Calculated properties

rev-vdW-DF2 predicts that a sheet of Li2HfBr6 (P-31m) (2 layers) has an ionization potential (IP) of 7.36 eV.
r²SCAN gives ZrTiB (Cm) a bulk elastic modulus of 137 GPa.
HSE predicts that the (001) surface of Sc3BiTe2 (I4/mmm) (8.8 Å film) has a mean density of states in a window of roughly ±0.2 eV centred on EF of 0.462 states/eV per atom.
r²SCAN-L gives VWRu2Ni4Si10 (C2) (remark: doubtful: it includes the strain energy of another functional's geometry) a mixing energy relative to WRuNi2Si5 and VRuNi2Si5 in the Imm2 structure of -5.547 meV per atom.
optPBE-vdW gives rhombohedral SrGa2B2O7 (R32, rhombohedral) a theoretical largest gap near EF of 3.907 eV and a theoretical ε(lowest unoccupied) − ε(highest occupied) of 3.907 eV.
r²SCAN gives a neutral vacancy on the zinc sublattice (VZn) in tetragonal TiNbZn2 (P4/mmm, tetragonal) (supercell of 32 atoms) a mean radial shift ⟨Δr⟩ of the defect's first neighbours (negative if inward) of -0.012 Å and a largest atomic shift in the host crystal of 0.062 Å.
r²SCAN gives Sn substituting for Al (site 2 of 2) in In4GaAl3P8 (Cm) (1 in 6) a substitutional energy of 2.39 eV.
GGA-PBEsol predicts that platinum at the iridium position (PtIr) (5-fold site) in orthorhombic LaIr2SnGe (Cmme, orthorhombic) (1 in every 12 substituted) has a substitutional energy of -0.78 eV.
HSE gives orthorhombic In2AlSb3(010) (Imm2, orthorhombic) (6.8 Å thick layer) a mean nearest-neighbour distance of 2.747 Å, a film thickness (nucleus to nucleus) of 4.902 Å and a shortest nearest-neighbor distance of 2.713 Å.
MACE-MPA-0 (machine-learned potential) gives Na2TlPO4 (I-42m) a Voigt–Reuss–Hill shear modulus of 12.44 GPa, an aggregate Young's modulus Y (VRH) of 34.35 GPa, an elastic constant C11 of 90.63 GPa, an elastic constant C12 of 27.00 GPa, an elastic constant C13 of 41.44 GPa and an elastic constant C33 of 48.09 GPa.
GGA-PBEsol predicts that Hf2CN4 (P-3m1) (remark: without LO-TO splitting) has a top zone-centre optical mode of 2086 cm^-1.
r²SCAN predicts that orthorhombic Mn3FePdNi5 (Pmm2, orthorhombic) (remark: doubtful: it relaxed to a cell whose proportions differ from the given one's by over 8%) has an atomic volume of 12.2 Å3/atom.
r²SCAN predicts that a (101) slab of Fe2Co4CGe2 (approximately 12 Å thick, {111} in cubic notation, with rhodium replacing the outermost cobalt) (remark: doubtful) has a work function of 4.58 eV.
GGA-PBEsol predicts that monoclinic NbPd5 (C2/m, monoclinic) has a mean density of states in a window of roughly ±0.4 eV centred on EF of 0.795 states/eV per atom.
HSE predicts that a neutral Al vacancy (site 3 of 4) in GaAl2As2Sb (P1) (48-atom cell, from the pure elements) (remark: doubtful: it includes the strain energy of another functional's geometry) has an E_form of 4.17 eV.
HISS gives the (10-10) surface of RuRh3 (P63/mmc) (9.3 Å film) (remark: doubtful) a mean density of states in a window of roughly ±0.2 eV centred on EF of 0.995 states/eV per atom.
GGA-PBEsol gives orthorhombic SrMgSi(100) (Pnma, orthorhombic) (7.7 Å thick layer) a CBM depth below vacuum of 3.35 eV.
LDA predicts that orthorhombic In3AsS2(001) (Immm, orthorhombic) (11.9 Å thick layer) has a work function of 4.66 eV.
HSE predicts that a neutral vacancy on the arsenic sublattice (VAs) in a sheet of Sb2AsS2 (supercell of 30 atoms) (remark: doubtful) has a work function of 4.11 eV.
r²SCAN+SOC predicts that orthorhombic Sc6Ir5Pt (Cmmm, orthorhombic) has an atomic volume of 16.7 Å3/atom.
GGA-PBEsol predicts that monoclinic Hg2Zn2S3Se(010) (Cm, monoclinic) (6.0 Å thick layer) has a surface formation energy of 0.32 J m-2.
GGA-PBEsol gives orthorhombic MgZnGa2Al2O8 (Imm2, orthorhombic) an electron effective mass m* of 0.30 m₀.
GGA-PBEsol predicts that monoclinic CuNiV2O7 (Cc, monoclinic) has a vt (polycrystal) of 2.794 km/s and a ΘD (elastic) of 397.6 K.
r²SCAN gives LiBaP (P-6m2) an atomic volume of 25.4 Å3/atom.
r²SCAN gives gallium at the cobalt position (GaCo) in tetragonal Ba2CoZnN (P4/mmm, tetragonal) (1 in every 6 substituted) a mean density of states in a window of roughly ±0.4 eV centred on EF of 0.604 states/eV per atom.
r²SCAN predicts that monoclinic Pb2Sn2HgS5(010) (Cm, monoclinic) (6.2 Å thick layer) has a CBM depth below vacuum of 4.02 eV.
LDA predicts that orthorhombic Zr3GeO(110) (Cmcm, orthorhombic) (6.7 Å thick layer) has a mean density of states in a window of roughly ±0.2 eV centred on EF of 0.890 states/eV per atom.
HSE06+D3 predicts that rhombohedral H6SeSBr2 (R3m, rhombohedral) has a bulk elastic modulus of 12 GPa.
v2-sregTM predicts that Zr3Sn (Pm-3m) has a mean density of states in a window of roughly ±0.2 eV centred on EF of 1.214 states/eV per atom and an average Fermi velocity of 2.930 10⁵ m/s.
HSE predicts that the (11-20) surface of NiSn (P63/mmc) (13.7 Å film) (remark: doubtful: it includes the strain energy of another functional's geometry) has a surface formation energy of 1.33 J m-2.
rev-vdW-DF2 predicts that TiPdNiAl (F-43m) (remark: doubtful: it includes the strain energy of another functional's geometry) has a formation energy from the elements of -0.66 eV/atom.
GGA-PBEsol gives a (10-10) slab of TaCrAlC (thickness ≈ 8 Å, indices referred to the ordered cell, Zr substituted for the outermost Al) (remark: doubtful) a max. atomic spin moment ms of 2.041 μB.